a free-standing (-111) film of 6 cation layers cut from monoclinic (P21/c) Hf0.5Zr0.5O2, Hf and Zr in alternate planes, with 2 H2O taken up on each face, doped with 2 Y for Hf and 1 O vacancy per 44 Å² cell, dopants in the second cation layer at the face with the higher vacuum level before doping | one-shot HSE06 on r²SCAN+rVV10 orbitals and geometries (remark: the same calculation in r2SCAN+rVV10 missed its lab check) | segregation energy relative to the middle of the film (negative = favorable): -0.147 eV per Y
6-cation-layer rutile (P42/mnm) GeO2(110) slab in vacuum, 2x1 cell, bare film, Y-doped at 2 Ge sites with 1 O vacancy, cell area 36 Å², dopants in the 2nd cation layer | r²SCAN+rVV10 (remark: this method missed its lab check) | segregation energy relative to the middle of the film (negative = favorable): -0.163 eV per Y
unsupported 6-cation-layer HfO2 (001) slab cleaved from the antipolar Pbca phase, indices referred to a 10.0 × 5.2 × 5.0 Å cell, clean surfaces, 2 Y substituting for Hf and 1 O vacancy per 52 Å² surface cell, dopants in the second cation layer from the surface | r²SCAN+rVV10 (remark: this method missed its lab check; includes a lasting rearrangement of the host; includes a move of the O vacancy to the surface; includes a rearrangement of a face with the dopants in the middle) | segregation energy relative to the middle of the film (negative = favorable): -0.357 eV per Y